[r2SCAN+rVV10] Y-substituted Pbca HfO₂ (antipolar orthorhombic), Y/(all cations) = 12.5%, compensating O vacancy site fraction = 3.12%, clamped to the polar phase's (111) plane at -2% biaxial strain, in its own lowest orientation, one quasi-random Hf28Y4O62 cell (remark: not checked against measurements): min(apc, bpc, cpc) = 5.035 Å, intermediate pseudocubic lattice constant = 5.081 Å, longest pseudocubic lattice parameter = 5.180 Å
[ωB97M-V/C-PCM//B3LYP-D4] breaking of the germanium-germanium bond in Ge(OH)₂F-GeH₃ (a molecular model of germanium) by the OH⁻ ion in water, 3 further explicit waters, etchant at 1 mol/L, associative path (remark: this method missed its lab check; the change with temperature is unreliable; ωB97M-V's barriers for Ge and SiGe are far above those from measured etch rates): log10(k_Eyring/s⁻¹) per bond at 80 °C with 1 mol/L etchant = -0.1
[HSE06 at r2SCAN's lattice] bixbyite Y₂O₃, Al_Y defect, charge 0, C2 symmetry: mean Al–O distance (defect Al to 4 O neighbours) = 1.875 Å
[r2SCAN on HSE06 geometries] β-Ga₂O₃ (space group C2/m, no. 12), Al_Ga-Li_Ga pair, charge +1, spin 3/2, on the Ga site with 4 O at a mean 1.84 Å and the Ga site with 6 O at a mean 2.00 Å, about C1 symmetry (remark: the ground state is unsure): total net spin on aluminum atoms = -0.01 electrons, total net spin on gallium atoms = -0.06 electrons, total net spin on lithium atoms = -0.01 electrons, total net spin on oxygen atoms = 3.07 electrons